DFT results

* hexagonal La<sub>2</sub>O<sub>3</sub>, La-site Al (Al<sub>La</sub>), μ<sub>tot</sub>(q = +1) = 1 μB, μ<sub>tot</sub>(q = 0) = 0 μB: DD-r2SCAN generalised configuration coordinate offset ΔQ between the +1 and 0 charge states 3.58 amu^½ Å, maximum displacement of any atom between the q = +1 and q = 0 geometries 0.23 angstrom
* m-HfO<sub>2</sub>, H–H complex (H<sub>i</sub>–H<sub>i</sub>), spin magnetic moments of 1 and 0 μB in charge states -1 and -2, respectively, metastable in charge state -1: HSE06 (remark: one charge is never the lowest (negative U); it has rearranged away from the named sites; the pair isn't bound at some charges) generalised configuration coordinate offset ΔQ between the -1 and -2 charge states 3.64 amu^½ Å, maximum displacement of any atom between the q = -1 and q = -2 geometries 0.52 angstrom
* GaN, vacancy–Sn complex (V<sub>Ga</sub>–Sn<sub>Ga</sub>), μ<sub>tot</sub>(q = +1) = 3 μB, μ<sub>tot</sub>(q = 0) = 2 μB: DD-r2SCAN (remark: the spin is unsure) generalised configuration coordinate offset ΔQ between the +1 and 0 charge states 1.98 amu^½ Å, maximum displacement of any atom between the q = +1 and q = 0 geometries 0.14 angstrom
* InGaZnO4 (P2/m), Li on Zn's site next to a vacancy of O, with its cations ordered, on the O site with 3 In + 1 Zn neighbours at a mean 2.12 Å, net spin 1 μB at charge 0 and 0 μB at charge -1: HSE06 (remark: one charge is never the lowest (negative U)) generalised configuration coordinate offset ΔQ between the 0 and -1 charge states 3.72 amu^½ Å, maximum displacement of any atom between the q = 0 and q = -1 geometries 0.19 angstrom
* diamond cubic Si (Fd-3m), vacancy of Si next to interstitial Li, net spin 3 μB at charge 0 and 2 μB at charge -1: HISS (remark: the spin is unsure) generalised configuration coordinate offset ΔQ between the 0 and -1 charge states 1.96 amu^½ Å, maximum displacement of any atom between the q = 0 and q = -1 geometries 0.20 angstrom
* 4H-SiC, interstitial B atom (B<sub>i</sub>), spin magnetic moments of 0 and 1 μB in charge states +3 and +2, respectively, metastable in charge state +2: HSE06 generalised configuration coordinate offset ΔQ between the +3 and +2 charge states 2.65 amu^½ Å, maximum displacement of any atom between the q = +3 and q = +2 geometries 0.67 angstrom
* GaP, Zn–O complex (Zn<sub>Ga</sub>–O<sub>P</sub>), μ<sub>tot</sub>(q = -1) = 1 μB, μ<sub>tot</sub>(q = -2) = 0 μB: HSE06 (remark: one charge is never the lowest (negative U); the pair isn't bound at some charges) generalised configuration coordinate offset ΔQ between the -1 and -2 charge states 8.84 amu^½ Å, maximum displacement of any atom between the q = -1 and q = -2 geometries 0.84 angstrom
* α-Al<sub>2</sub>O<sub>3</sub> (R-3c, no. 167), interstitial C atom (C<sub>i</sub>), spin magnetic moments of 0 and 1 μB in charge states +4 and +3, respectively, metastable in charge state +3: DD-r2SCAN (remark: the same atoms are lower as another defect; an unsure charge correction) generalised configuration coordinate offset ΔQ between the +4 and +3 charge states 2.78 amu^½ Å, maximum displacement of any atom between the q = +4 and q = +3 geometries 0.28 angstrom
* β-Si<sub>3</sub>N<sub>4</sub>, Si-site As (As<sub>Si</sub>), μ<sub>tot</sub>(q = -4) = 1 μB, μ<sub>tot</sub>(q = -5) = 0 μB: HSE06 (remark: it has rearranged away from the named sites; one charge is never the lowest (negative U); an unsure charge correction) generalised configuration coordinate offset ΔQ between the -4 and -5 charge states 2.65 amu^½ Å, maximum displacement of any atom between the q = -4 and q = -5 geometries 0.23 angstrom
* α-quartz SiO<sub>2</sub>, H–Mg complex (H<sub>i</sub>–Mg<sub>Si</sub>), μ<sub>tot</sub>(q = 0) = 1 μB, μ<sub>tot</sub>(q = -1) = 0 μB: r²SCAN generalised configuration coordinate offset ΔQ between the 0 and -1 charge states 3.27 amu^½ Å, maximum displacement of any atom between the q = 0 and q = -1 geometries 0.57 angstrom
* GaAs, interstitial Ir atom (Ir<sub>i</sub>), spin magnetic moments of 2 and 1 μB in charge states +1 and 0, respectively, metastable in charge state +1: HISS (remark: the spin is unsure) generalised configuration coordinate offset ΔQ between the +1 and 0 charge states 5.49 amu^½ Å, maximum displacement of any atom between the q = +1 and q = 0 geometries 0.33 angstrom
* H atom in an interstitial position near the boundary between orthorhombic Hf<sub>0.5</sub>Zr<sub>0.5</sub>O<sub>2</sub>(100) and amorphous SiO<sub>2</sub>, 4.1 Å into the orthorhombic Hf0.5Zr0.5O2 from interface 1, bonded to 1 O at charge +1, bonded to 1 Hf + 1 Zr at charge -1: HSE06 (remark: one site in one model; this method missed its lab check; includes rebonding) mass-weighted structural difference between the equilibrium geometries in charge states +1 and -1 8.1 amu^½ Å